First-principles data

* wurtzite-type AlN with magnesium substituted on 37.5% and tungsten on 12.5% of the cation sites, stress-free, one quasi-random Al24Mg18W6N48 cell, lowest unconstrained path found for polarization reversal in 48 formula units: HSE06 on r²SCAN+rVV10 geometries (remark: not checked against measurements; a structure has almost no gap, so the k-mesh may be too coarse) ferroelectric switching barrier 41.8 meV per formula unit
* polar orthorhombic (Pca21) ZrO2 with Nb on 6.25% of the cation sites and N on 3.12% of the anion sites, stress-free, one quasi-random Zr30Nb2O62N2 cell, uniform polarization reversal through the tetragonal structure: r²SCAN+rVV10 (remark: not checked against measurements) ferroelectric switching barrier 36.5 meV per formula unit, energy difference between the reversed and initial states at fixed dopant positions -0.4 meV per formula unit, P_s along c (ΔP/2) 53.0 μC cm⁻²
* polar orthorhombic (Pca21) Hf0.5Zr0.5O2, (011) film at +2% biaxial strain, one quasi-random Hf16Zr16O64 cell, uniform polarization reversal with oxygen crossing the cation planes, through Pbcm: PBEsol (remark: not checked against measurements) ferroelectric switching barrier 149.1 meV per formula unit, P_s along c (ΔP/2) 70.1 μC cm⁻²
* polar o-HfO2 co-doped on the cation sublattice with Al (6.25%) and Mo (3.12%), stress-free, one quasi-random Hf29Al2MoO64 cell, uniform polarization reversal with the polar and spacer layers swapping roles: LDA (remark: not checked against measurements) ferroelectric switching barrier 89.8 meV per formula unit, energy difference between the reversed and initial states at fixed dopant positions 11.0 meV per formula unit, P_s along c (ΔP/2) 52.1 μC cm⁻²